DFT results

At the HSE level, the (Si_i–Ge_Si) defect complex in diamond cubic silicon (charge +1, spin 1/2, about Cs symmetry, nucleus: Si with 4 Si at 2.35 to 2.38 Å, 3.06 Å from the atom with the most spin, mean of 2 alike) (remark: this charge is never the stable one; the isotropic part lacks core polarization) shows a ²⁹Si A-tensor principal component of least magnitude of -17.1 MHz, a middle principal silicon-29 HFC value by magnitude of -17.3 MHz and a silicon-29 hyperfine interaction along the principal axis of strongest coupling of -22.1 MHz.
At the HSE level, a vacancy of N next to interstitial H in Si2N2O [Cmc21] (charge +1, spin 1/2, about C1 symmetry, nucleus: Si with 1 H at 1.55 Å, 1 O at 1.59 Å and 2 N at 1.69 to 1.71 Å, 3.52 Å from the atom with the most spin, mean of 2 alike) (remark: this charge is never the stable one; the isotropic part lacks core polarization) shows a ²⁹Si A-tensor principal component of least magnitude of -172 MHz, a middle principal silicon-29 HFC value by magnitude of -173 MHz and a silicon-29 hyperfine interaction along the principal axis of strongest coupling of -227 MHz.
At the HSE level, the (V_Si–V_N) defect complex in β-silicon nitride (charge +1, spin 1, on the N site with 3 Si at a mean 1.73 Å, about C1 symmetry, nucleus: Si with 4 N at 1.70 to 1.75 Å, 1.7 Å from the atom with the most spin) (remark: the isotropic part lacks core polarization) shows a ²⁹Si A-tensor principal component of least magnitude of 12.0 MHz, a middle principal silicon-29 HFC value by magnitude of 14.4 MHz and a silicon-29 hyperfine interaction along the principal axis of strongest coupling of 15.2 MHz.
At the HSE level, a vanadium atom occupying a silicon lattice site in low quartz (silicon dioxide) (charge -1, spin 1, about C2 symmetry, nucleus: Si with 4 O at 1.61 to 1.62 Å, 4.39 Å from the atom with the most spin, mean of 2 alike) (remark: the isotropic part lacks core polarization) shows a ²⁹Si A-tensor principal component of least magnitude of 0.00 MHz, a middle principal silicon-29 HFC value by magnitude of 0.03 MHz and a silicon-29 hyperfine interaction along the principal axis of strongest coupling of -0.54 MHz.
According to HSE, the (O_C–B_C) defect complex in 4H-silicon carbide (4H polytype, charge 0, spin 1/2, on the hexagonal site of C and the quasi-cubic site of C, about Cs symmetry, nucleus: Si with 3 C at 1.86 to 1.87 Å, with the most spin) (remark: the isotropic part lacks core polarization) has a ²⁹Si A-tensor principal component of least magnitude of -285 MHz, a middle principal silicon-29 HFC value by magnitude of -286 MHz and a silicon-29 hyperfine interaction along the principal axis of strongest coupling of -476 MHz.